DFT results

Crystal  Case  Functional  Remark  Free-surface segregation energy from a substitutional site in bulk RhAl (negative if bound) (solute on the RhAl fracture surface) [eV]
Mn replacing Al at the coincidence interface of RhAl(110) with O-terminated α-quartz SiO<sub>2</sub>(0001)  Γ = 1/1.25 atoms/nm², 10:6 interface supercell, twisted by 0°, SiO<sub>2</sub> lattice strained 0.9% and -1.1%  r²SCAN  not checked against measurements; an idealized interface, with no sites tried inside the SiO2; the partner has distorted; the conductor would break within itself first; the fracture surfaces are metastable; the bare oxygen-rich face may have a lower form  -0.49